{"formula": "otherwise H-terminated Si(110)", "case": "band of the antisymmetric deformation of GeH3 bonded to Si (2 modes per cell) at the reacting site after the step GeH4(g) → GeH3* + H* (at two bonded surface atoms (bare Si and bare Si)), cell covering 1.3 square nanometres", "xc": "r²SCAN+rVV10", "remark": "the product may have lower forms", "mean harmonic wavenumber weighted by IR intensity [1/cm]": 879, "harmonic frequency ω of the deuterated analog (D for H) [1/cm]": 625}
{"formula": "α-cristobalite SiO2(101) with a single-silanol density of 4.9 nm⁻²", "case": "band of the bend of OH bonded to Si (the highest in wavenumber of 3 such; one mode per cell) at the reacting site before the step Hf-O-H* + ZrCl4 → Hf-O-ZrCl3* + HCl (earlier: HfCl4 binds at O-H and loses Cl as HCl, then H2O replaces the grafted group's Cl with OH, releasing HCl (three times)), cell covering 1.6 square nanometres", "xc": "rev-vdW-DF2", "remark": "such values missed their lab check in r2SCAN+rVV10", "ν̃_harm [1/cm]": 1074}
{"formula": "rutile SnO2", "sg": "P42/mnm", "case": "interstitial H, charge +1, Cs symmetry, local vibrational mode: the highest of 3, mainly a stretch of O-H", "xc": "PBEsol at r²SCAN's lattice", "remark": "rough, as the stretch pulls hard on its neighbours", "ν_harm [1/cm]": 3029}
{"formula": "hydroxylated (-111)-oriented monoclinic HfO2 surface with 2.3 × 10¹⁴ terminal and 2.3 × 10¹⁴ bridging OH per cm²", "case": "band of the bend of OH bonded to two Hf (the higher in wavenumber of 2 such; one mode per cell) at the reacting site before the step OH* + CF3COOH → O2CCF3* + H2O, cell covering 1.3 square nanometres", "xc": "r²SCAN+rVV10", "remark": "such values missed their lab check in r2SCAN+rVV10", "ν̃_harm [1/cm]": 1088, "harmonic frequency ω of the deuterated analog (D for H) [1/cm]": 789}
{"formula": "β-Si3N4(0001) surface terminated with 6.0 NH2 and 6.0 NH per nm²", "case": "band of the symmetric N-H stretch of weakly hydrogen-bonded NH2 bonded to Si (2 modes per cell) at the reacting site before the step N-H* + SiMe2(NMe2)2 → N-SiMe(NMe2)2* + CH4, cell covering 1.5 square nanometres", "xc": "PBEsol", "remark": "such values missed their lab check in r2SCAN+rVV10", "mean harmonic wavenumber weighted by IR intensity [1/cm]": 3367}
{"formula": "4H-SiC(0001) slab with one H adsorbed on every first-layer Si atom", "case": "band of the Si-H stretch of SiH bonded to three C (5 modes per cell) at the reacting site before the step Si-H* + HfCl4 → Si-HfCl3* + HCl, cell covering 1.0 square nanometres", "xc": "PBEsol", "mean harmonic wavenumber weighted by IR intensity [1/cm]": 2120}
{"formula": "bixbyite In2O3", "case": "H–vacancy defect pair (H_{i}–V_{O}), charge +1, C1 symmetry, local vibrational mode: the 3rd highest of 3", "xc": "HSE06 at r²SCAN's lattice", "remark": "the H fills the vacancy; may lie within the host's longitudinal optical band", "ν_harm [1/cm]": 649}
{"formula": "AlN(10-10), with one NH2 on each top Al and one H on each top N", "case": "band of the Al-N stretch of NH2 bonded to Al (mixed with the motion of the slab's own bonds; the lower in wavenumber of 2 such; 2 modes per cell) at the reacting site before the step N-H* + Hf(NMe2)4 → N-Hf(NMe2)3* + HNMe2, 0.9 nm² cell", "xc": "rev-vdW-DF2", "mean harmonic wavenumber weighted by IR intensity [1/cm]": 693}
{"formula": "corundum (Al2O3)", "case": "N–Cl defect pair (N_{O}–Cl_{O}), charge 0, C1 symmetry, local vibrational mode: the only one", "xc": "r2SCAN", "remark": "its lab check passed, but had no case like this", "ν_harm [1/cm]": 932, "harmonic vibrational frequency with the defect's ¹⁴N replaced by ¹⁵N [1/cm]": 910}
{"formula": "zinc-blende Si0.5Ge0.5", "case": "O in an interstitial position, an ordered alloy, charge 0, Cs symmetry, local vibrational mode: the 2nd highest of 2", "xc": "r2SCAN", "ν_harm [1/cm]": 504, "harmonic vibrational frequency (64-site supercell, single k-point) [1/cm]": 498, "harmonic vibrational frequency with ¹⁸O substituted for ¹⁶O at the defect O atom [1/cm]": 496, "harmonic LVM frequency ω with one ³⁰Si instead of ²⁸Si at a distance of 1.61 Å from the defect O atom [1/cm]": 496}
{"formula": "otherwise H-covered Ge(001)-2×1, with its top layer of Si", "case": "band of the antisymmetric stretch of H bonded to two Si (one mode per cell) at the reacting site after the step Cl* + H* → HCl(g) (with both atoms from the first of two neighbouring top atoms that aren't dimerised (SiH-Cl and SiH-H); each site atom also has an outer H), cell covering 2.6 square nanometres", "xc": "r²SCAN+rVV10", "remark": "the product may have lower forms", "ν̃_harm [1/cm]": 1618, "harmonic frequency ω of the deuterated analog (D for H) [1/cm]": 1152}
{"formula": "clean Ru(0001)", "case": "band of the torsion of CH3 bonded to N (the lower in wavenumber of 2 such; 4 modes per cell) at the reacting site after the step Hf(NMe2)4 → Hf(NMe2)3* + NMe2*, cell covering 1.0 square nanometres", "xc": "r²SCAN+rVV10", "remark": "such values missed their lab check in r2SCAN+rVV10; the product may have lower forms", "mean harmonic wavenumber weighted by IR intensity [1/cm]": 336, "harmonic frequency ω of the deuterated analog (D for H) [1/cm]": 270}
{"formula": "hexagonal GaN", "case": "Li–Ca defect pair (Li_{Ga}–Ca_{Ga}), charge -2, Cs symmetry, local vibrational mode: the 3rd highest of 5 found about its light atoms, in a phonon gap", "xc": "r2SCAN", "remark": "its lab check passed, but had no case like this; the defect has a further local mode, which wasn't calculated; further local modes may be missing", "ν_harm [1/cm]": 417, "harmonic wavenumber ν̃ of the ⁶Li-labeled defect (⁶Li replacing ⁷Li) [1/cm]": 424}